Task: estimate the HSE06 ΔSCF on r²SCAN geometries result for the complex formed by a Zn-on-In substitution and a Ga-on-In substitution (Zn(In)–Ga(In)) in cubic In2O3 (charge -1, on the In site with 6 O at 2.18 Å and the In site with 6 O at 2.13 to 2.23 Å, atom: Ga with 6 O at 1.99 to 2.10 Å, part of the defect) (remark: such values missed their lab check, which had only other elements).
Answer: Ga 2p XPS chemical shift vs. Ga on the In site (q = 0) -0.50 eV

Q: What does HSE06 on r²SCAN geometries give for an O atom (of a hydroxyl; neighbours Ga at 1.83 Å (which has 4 O), Ga at 2.03 Å (6 O); H at 0.978 Å; 0.98 Å from the defect) at interstitial H (charge -1; as a hydroxyl; nearest metals Ga at 2.3 Å, Ga at 2.5 Å, Ga at 2.7 Å, Ga at 2.8 Å and Ga at 3.0 Å) in a-Ga2O3 (remark: such values missed their lab check; a learned potential made the glass; metals trap two of the electrons; includes a lasting rearrangement of the glass)?
A: The C_Q(¹⁷O) is 7.56 MHz and the asymmetry ηQ of the quadrupole coupling tensor is 0.58.

Q: What does r²SCAN with half a core hole give for an O atom (neighbours In at 2.04 Å (which has 6 O), In at 2.05 Å (5 O), In at 2.11 Å (6 O)) in amorphous multicomponent oxide with In, Ga and Zn cations in a mole ratio of 10:1:1 (pristine, quenched model 5, 1 eV broadening, energies calibrated against the measured ZnO peak) (remark: such values missed their lab check; a learned potential made the glass)?
A: The O K-edge XANES onset energy at σ = 0.25 Mb is 531.27 eV, the intensity-weighted mean energy of the O K-edge absorption (528–548 eV) is 538.61 eV, the 1st peak energy in O K-XANES (of 2 peaks) is 533.6 eV and the position of the 2nd of 2 oxygen K-edge absorption peaks is 539.9 eV.

Q: What does r2SCAN give for Zn on Cu's site next to a vacancy of O in Cu2O (Pn-3m) (charge +1, atom: O with 3 Cu at 1.86 to 1.87 Å and 1 Zn at 1.93 Å, 1.9 Å from the defect)?
A: The ground-state Bader charge of O is -1.14 e and the Bader charge difference Δq of O (defective minus pristine crystal) is -0.04 e.

Task: estimate the r²SCAN ΔSCF on r²SCAN+rVV10 geometries result for a C atom (in C9H23HfN3; bonded to H, N and C) of the adsorbed product of the step O-Hf(NEtMe)3* + O → O-Hf(NEtMe)2(NMeCHMe)* + OH (earlier: Hf(NEtMe)4 binds at O-H and loses NEtMe as HNEtMe) on hydroxylated monoclinic HfO2 (-111) facet with 2.3 terminal OH and 2.3 μ-OH groups per nm² (surface coverage 0.76 nm⁻²) (remark: not checked against measurements; the product may have lower forms; about the mean of a spin-split line).
Answer: C 1s binding energy shift relative to C bonded to 2 H, N and C in gas-phase Hf(NEtMe)4 -1.33 eV, C 1s initial-state shift vs. C bonded to 2 H, N and C in gas-phase Hf(NEtMe)4 0.25 eV and final-state part of the C 1s CLS vs. C bonded to 2 H, N and C in gas-phase TEMAH -1.58 eV

Q: What does HSE06 on r²SCAN geometries give for an O atom (bonded to 1 In, 1 Ga and 1 Zn; 3.80 Å from the defect) at an O vacancy (charge +2; the missing O was bonded to 1 In and 2 Ga; nearest metals Ga at 2.0 Å, In at 2.4 Å, Ga at 3.0 Å, Ga at 3.1 Å and Ga at 3.2 Å) in amorphous multicomponent oxide with In, Ga and Zn cations in a mole ratio of 1:2:1 (remark: such values missed their lab check; a learned potential made the glass)?
A: The C_Q(¹⁷O) is -4.96 MHz.

Task: estimate the r²SCAN with semicore states result for an O atom (bonded to 2 In and 1 Ga at 1.81 to 2.10 Å) in amorphous In-Ga oxide (In:Ga = 1:2) (defect-free, quenched sample 8) (remark: such values missed their lab check; a learned potential made the glass).
Answer: C_Q(¹⁷O) 4.90 MHz

Task: estimate the LAK on r²SCAN geometries result for an O atom (bonded to 1 In and 2 Ga; 3.70 Å from the defect) at an O vacancy holding one H (charge -1; as H on metal; the missing O was bonded to 4 In; nearest metals In at 2.0 Å, In at 2.1 Å, In at 2.3 Å, In at 2.4 Å and In at 3.8 Å) in amorphous In-Ga-O with In:Ga = 1:1 (remark: such values missed their lab check; a learned potential made the glass; it may ionize in a larger cell; metals trap two of the electrons, and in HSE06 such forms are almost never as stable as charge +1).
Answer: C_Q(¹⁷O) 4.68 MHz

Q: What does r²SCAN+rVV10//rev-vdW-DF2 give for Cl-precovered Ir(111) (7.8 Cl per nm²) with adsorbed N2O (periodic surface cell of 1.03 square nanometres) (remark: the search may have missed a lower arrangement of the layer; a rough estimate, and no saddle)?
A: The molecular penetration barrier of the covering layer, gas-phase reference is 0.10 eV.

Q: What does PBEsol on r²SCAN geometries give for Pd diffusing by the vacancy mechanism in RuTi (Pm-3m) (substituting for Ti, as a complex with a vacant Ti site) (remark: not checked against measurements; may not be converged with the cell's size)?
A: The solute–vacancy binding enthalpy at 0 K (positive when the pair is bound) is -0.38 eV.

Task: estimate the HSE06 result for the complex formed by a N-on-O substitution and a Ga-on-Zr substitution (N(O)–Ga(Zr)) in monoclinic ZrO2 (charge +1, spin 1/2, on the O site with 3 Zr at a mean 2.09 Å, about C1 symmetry, nucleus: Zr with 7 O at 2.02 to 2.37 Å, 3.29 Å from the atom with the most spin) (remark: this charge is never the stable one).
Answer: ⁹¹Zr nuclear quadrupole coupling constant (NQCC) 38.6 MHz, asymmetry of the EFG tensor 0.41, net unpaired spin inside the atomic Voronoi polyhedron 0.009 electrons, s-orbital spin population in the atom's PAW sphere 0.002 electrons, p-orbital spin population in the atom's PAW sphere 0.001 electrons and d-orbital spin population in the atom's PAW sphere 0.005 electrons

Q: What does r²SCAN+rVV10 give for a C atom (in C2H5Zn; bonded to 3 H and C) of reacted ZnEt2 (split into C2H6OZn (with OH from the slab, on O) and C2H5 (on Ge)) on Ge(100)(2×1) with 0.5 ML OH and 0.5 ML H paired on each dimer, with OH confined to one side of the row (surface coverage 0.78 nm⁻²) (remark: other products may be lower)?
A: The shortest C–H bond length is 1.09 Å, the largest bond length d(C–H) is 1.10 Å, the length of the C–C bond is 1.53 Å and the vertical distance above the highest heavy atom of the adsorbate-free surface is 1.7 Å.